Calculated properties

formula, symmetry, method, remark, result
Ba2PtGe3, Imm2, r2SCAN, -, formation energy -0.71 eV per atom
alpha-Sb2O3, -, r2SCAN, -, "hole mass in the heaviest direction 4.38 mₑ; holes' distance to the next band at their edge 0.18 eV; electrons' least distance to the next band, among the states near their edge 0.00 eV; holes' least distance to the next band, among the states near their edge 0.00 eV; distance from the electrons' edge to the other spin's 0.00 eV; distance from the holes' edge to the other spin's 0.00 eV"
CsOH, "Pnma, #62", HSE06, -, calculated least direct gap 5.43 eV
lithium magnesium bromide (Li2MgBr4), "I-42m, #121", r2SCAN+rVV10, without LO-TO splitting, highest zone-center phonon 353 cm⁻¹
intermetallic AgIn3, "Pm-3m, #221", r2SCAN, -, formation energy 0.05 eV per atom
Sc2Mg3Ru, P4/mmm, PBEsol, -, product of λ and the phonons' mean square energy 117 meV²; logarithmic mean energy of the phonons that couple 19.6 meV
calcium nitride (Ca2N), "R-3m, #166", r2SCAN+rVV10, -, least plasma energy over polarisations 0.90 eV; share of sunlight that a flat surface absorbs 67 %; plasmonic quality −ε1/ε2 at 633 nm 0.00; reflectance at 633 nm 17 %
NbO2F, "Cc, #9", r2SCAN+rVV10, without LO-TO splitting, highest zone-center phonon 971 cm⁻¹